First-principles data

* Na3P11 (Pbcn): r2SCAN ΔEf -0.32 eV/atom
* CoZnGa3 (R-3m): r2SCAN ΔEf -0.07 eV/atom
* CoF (P1): r2SCAN+U ΔEf -1.21 eV/atom
* Na2PdO3 (C2/m): PBE ΔEf -1.08 eV/atom
* LuTa2B6 (P6/mmm): PBE ΔEf -0.76 eV/atom
* KBeH3 (C2/m): HSE06 ΔEf -0.28 eV/atom
* BaMgSn (P4/nmm): r2SCAN+rVV10 ΔEf -0.71 eV/atom
* Cs2HgGeO4 (C2): r2SCANh ΔEf -1.49 eV/atom
* CaB2O4 (C2): r2SCAN ΔEf -2.89 eV/atom [experiment: CaB2O4 (Pbcn): formation enthalpy = -2031 kJ/mol (298 K)]
* CaTa2NbO6 (Immm): r2SCAN ΔEf -2.94 eV/atom
* CsZnAlF6 (Imma): PBE ΔEf -3.02 eV/atom
* CrBr2F (Immm): r2SCAN+rVV10 ΔEf -1.74 eV/atom
* FeSn(BO3)2 (R-3): r2SCAN+U ΔEf -2.26 eV/atom
* SrNi12 (I4/mmm): r2SCAN ΔEf 0.06 eV/atom
* Cs2Ag2VS4 (Ibam): r2SCAN+rVV10 ΔEf -0.98 eV/atom
* Pd3AuS4 (P42/m): r2SCAN ΔEf -0.35 eV/atom
* Li2HgGeSe4 (Pmn21): r2SCAN+rVV10 ΔEf -0.75 eV/atom
* IrBe2 (I4/mmm): PBE ΔEf -0.53 eV/atom
* KAlH4 (P3221): r2SCAN ΔEf -0.25 eV/atom [experiment: KAlH4 (Pnma): formation enthalpy = -183.7 kJ/mol (single crystal, 298 K)]
* CaCo2N2 (Immm): r2SCAN ΔEf -0.22 eV/atom
* hexagonal Li2O2 (P63/mmc): r2SCANh ΔEf -1.52 eV/atom [experiment: formation enthalpy = -636 kJ/mol, or -1.65 eV/atom (298 K)]
* cotunnite-type CaH2 (Pnma): r2SCANh ΔEf -0.68 eV/atom [experiment: formation enthalpy = -186.2 kJ/mol (298 K)]
* TlCa2SbTe4 (R3m): r2SCAN ΔEf -1.05 eV/atom
* InAl2P3 (Cmc21): r2SCANh ΔEf -0.65 eV/atom